Formula	Symmetry	Case	measured	Method	Remark	Result
ordered Si0.25Ge0.75C	P-43m	-	-	DFT (LDA)	-	mean atomic volume 11.2 Å^3/atom
rock-salt HfN	Fm-3m	neutral Hf vacancy (VHf), 32-atom cell, N-rich growth conditions	-	SevenNet-l3i5 (machine-learned potential)	-	E_form -1.48 eV
L10 CuNi	-	-	-	DFT-PBE	-	lattice constant a 2.506 Å; lattice parameter c 3.604 Å
BeGeAs2	R3m	(11-20) surface, 7.7 Å film	-	DFT-PBE	-	electron affinity (EA) 4.68 eV
wurtzite ZnO	P63mc	(10-10) surface, 8.4 Å film	electron affinity = 4.6 eV (single crystal, (10-10) face, sputtered and annealed, extrapolated to time zero after annealing, ARUPS)	HSE06@PBE	-	electron affinity (EA) 4.66 eV
(11-20) NiRuSi4 surface	R-3m	slab thickness = 7.7 Å	-	DFT-PBE	-	workfunction 4.83 eV
PtS2Se2Sn	P-3m1	neutral S vacancy (VS), calculated in a cell of 24 atoms	-	PBE+D3(BJ)	doubtful: the average over energy may be far from the value at the Fermi level itself, and can even change the other way	density of states within about 0.4 eV of the Fermi energy 0.143 states/eV per atom
Ni6GaSi	P4/mmm	-	-	DFT (LDA)	doubtful	density of states within about 0.4 eV of the Fermi energy 0.717 states/eV per atom
InGa3Al2N6	P3m1	neutral Al vacancy (site 1 of 2), 36-atom cell, from the pure elements	-	PET-OMat-S (machine-learned potential)	-	E_form 8.39 eV
MgO3Zn2	Cm	neutral native O interstitial (O_{i}), vs. pure elements, 36 atoms/cell	-	r2SCAN+D4	doubtful: it includes the strain energy of another functional's geometry	E_form 1.46 eV
(100) GeO4Ti surface	Imm2	slab thickness = 5.6 Å	-	DFT-PBEsol	-	surface energy per unit area 0.16 J/m²
AlInO3	R32	-	-	DFT (LDA)	-	E_f -2.62 eV atom⁻¹